DFT results

r²SCAN run on Mn2C (I4/mcm) finished: min. optical phonon freq. at Γ (imag. as negative) = 123.9 cm^-1
GGA-PBEsol run on Au₃Al (Imm2) finished: min. optical phonon freq. at Γ (imag. as negative) = 43.71 cm^-1
GGA-PBEsol run on ZrNbTiN3 (P6322) finished: min. optical phonon freq. at Γ (imag. as negative) = 155.8 cm^-1, phonon contribution to the basal-plane electrical resistivity at 300 K = 34.94 micro-ohm cm, phonon-limited electrical resistivity ρc at 300 K = 33.32 micro-ohm cm, total EPC strength λ = 0.550, conduction-electron mean free path at 300 K = 3.372 nm
r²SCAN run on HgSe (R3m), on the lattice of CdSe finished: min. optical phonon freq. at Γ (imag. as negative) = 14.20 cm^-1
LDA run on InGeS3 (P-31m) finished: min. optical phonon freq. at Γ (imag. as negative) = 42.65 cm^-1
PET-MAD-S 1.6 (machine-learned potential) run on BaMgAg (I4/mmm) finished: min. optical phonon freq. at Γ (imag. as negative) = 58.57 cm^-1
r²SCAN run on ordered Ba₀.₂₅Sr₀.₇₅Sn₀.₂₅Ge₀.₇₅ (Pmm2) finished: min. optical phonon freq. at Γ (imag. as negative) = 42.07 cm^-1
GGA-PBEsol run on anatase TiO2 (I41/amd), +1.5% uniaxial strain along [100] finished: min. optical phonon freq. at Γ (imag. as negative) = 109.0 cm^-1, average ε∞ = 6.676, static refractive index n(0) averaged over directions = 2.584 [experiment: unstrained TiO2 (anatase, I41/amd): electronic permittivity 6.25 (single crystal, from square of refractive index), refractive index 2.6 (at 589 nm, single listed index)]
r²SCAN run on CsLiZnTe₂ (I-4m2) finished: min. optical phonon freq. at Γ (imag. as negative) = 52.76 cm^-1, average ε∞ = 5.421, static refractive index n(0) averaged over directions = 2.328, signed birefringence (nε − nω) = -0.200
r²SCAN run on CoAs2O6 (P-31m) (remark: not the ground state) finished: min. optical phonon freq. at Γ (imag. as negative) = 177.6 cm^-1
PET-OMat-S+D3(BJ) (machine-learned potential) run on Cd3Hg3SeTe5 (Pmm2) finished: min. optical phonon freq. at Γ (imag. as negative) = 14.55 cm^-1, direction-averaged lattice contribution to the thermal conductivity at 300 K = 0.608 W m⁻¹ K⁻¹, orientation-averaged phonon thermal conductivity at 300 K for isotopically pure material = 0.609 W m⁻¹ K⁻¹
WC run on zirconium monotelluride (ZrTe) (P-6m2) finished: min. optical phonon freq. at Γ (imag. as negative) = 200.7 cm^-1